crystal, symmetry, case, theory, remark, isotropic part of the ⁷⁵As hyperfine interaction [MHz], axial component T of the As-75 hyperfine tensor (A∥ = a_iso + 2T) [MHz]
zinc-blende GaAs, F-43m, "Ga on As's site next to O on As's site, charge 0, spin 1/2, about C1 symmetry, nucleus: As with 4 Ga at 2.45 to 2.50 Å, 4.04 Å from the atom with the most spin", PBEsol on HSE06 geometries, the isotropic part lacks core polarization; in a test radical the isotropic part was over 25% off the all-electron value, 55.2, 21.4